DFT results

Ba₃Ir₂H₁₂ (#164) by DFT-r2SCAN -> mean onsite force constant of the barium atoms 75 N/m, mean onsite force constant of the iridium atoms 506 N/m, mean onsite force constant of the hydrogen atoms 92 N/m
tetragonal YSi₂ by DFT-r2SCAN -> mean onsite force constant of the yttrium atoms 84 N/m, mean onsite force constant of the silicon atoms 132 N/m
Mg2SbN (P63/mmc) by DFT-r2SCAN -> mean onsite force constant of the magnesium atoms 136 N/m, mean onsite force constant of the antimony atoms 41 N/m, mean onsite force constant of the nitrogen atoms 204 N/m
diopside (CaMgSi₂O₆) (#15) by DFT-r2SCAN -> mean onsite force constant of the calcium atoms 135 N/m, mean onsite force constant of the magnesium atoms 179 N/m, mean onsite force constant of the silicon atoms 738 N/m, mean onsite force constant of the oxygen atoms 325 N/m
V₃Te (#223) by DFT-r2SCAN -> mean onsite force constant of the vanadium atoms 178 N/m, mean onsite force constant of the tellurium atoms 243 N/m
BaTaSbO₆ (#163) by DFT-r2SCAN -> mean onsite force constant of the barium atoms 78 N/m, mean onsite force constant of the tantalum atoms 511 N/m, mean onsite force constant of the antimony atoms 594 N/m, mean onsite force constant of the oxygen atoms 224 N/m
NiGaCr₄Se₈ (#216) by DFT-r2SCAN -> mean onsite force constant of the nickel atoms 101 N/m, mean onsite force constant of the gallium atoms 135 N/m, mean onsite force constant of the chromium atoms 163 N/m, mean onsite force constant of the selenium atoms 141 N/m
Mg5Te4S (I-4m2) by r2SCAN+rVV10 -> mean onsite force constant of the magnesium atoms 85 N/m, mean onsite force constant of the tellurium atoms 98 N/m, mean onsite force constant of the sulfur atoms 99 N/m
V₂O₄F (#9) by r2SCAN+U -> mean onsite force constant of the vanadium atoms 612 N/m, mean onsite force constant of the oxygen atoms 262 N/m, mean onsite force constant of the fluorine atoms 146 N/m
Ca6Sn2NF (Fm-3m) by DFT-r2SCAN -> mean onsite force constant of the calcium atoms 84 N/m, mean onsite force constant of the tin atoms 66 N/m, mean onsite force constant of the nitrogen atoms 147 N/m, mean onsite force constant of the fluorine atoms 45 N/m
CsY(SeO₃)₂ (#205) by DFT-r2SCAN -> mean onsite force constant of the cesium atoms 34 N/m, mean onsite force constant of the yttrium atoms 218 N/m, mean onsite force constant of the selenium atoms 560 N/m, mean onsite force constant of the oxygen atoms 214 N/m
MnFe₇ (#139) by DFT-r2SCAN -> mean onsite force constant of the manganese atoms 149 N/m, mean onsite force constant of the iron atoms 144 N/m
Ba₂MgBiSb (#36) by r2SCAN+rVV10 -> mean onsite force constant of the barium atoms 58 N/m, mean onsite force constant of the magnesium atoms 57 N/m, mean onsite force constant of the bismuth atoms 71 N/m, mean onsite force constant of the antimony atoms 70 N/m
LiPF6 (R-3) by DFT-r2SCAN -> mean onsite force constant of the lithium atoms 40 N/m, mean onsite force constant of the phosphorus atoms 884 N/m, mean onsite force constant of the fluorine atoms 234 N/m
simmonsite Na₂LiAlF₆ by DFT-r2SCAN -> mean onsite force constant of the sodium atoms 53 N/m, mean onsite force constant of the lithium atoms 52 N/m, mean onsite force constant of the aluminum atoms 416 N/m, mean onsite force constant of the fluorine atoms 133 N/m
CaCuAs₂O₇ (#14) by DFT-r2SCAN -> mean onsite force constant of the calcium atoms 105 N/m, mean onsite force constant of the copper atoms 208 N/m, mean onsite force constant of the arsenic atoms 769 N/m, mean onsite force constant of the oxygen atoms 272 N/m